We ran r2SCAN on the (01-13) surface of Th2CuAl2Si3 (P3m1) and found that its surface energy per unit area is 1.17 J m⁻². We ran r²SCAN+rVV10 on the (112) surface of ScZrRh2SbTe (P-4m2) and found that its surface energy per unit area is 1.61 J m⁻². We ran r2SCAN on the (112) surface plane of YAu3 (Cmcm) and found that its surface energy per unit area is 1.01 J m⁻². We ran r²SCAN+rVV10 on the (110) surface plane of Er2RhSi3 (C2221) and found that its surface energy per unit area is 1.45 J m⁻².